When KCO2 (Pbam) is calculated with revPBE, the mean electron effective mass is 1.66 electron masses.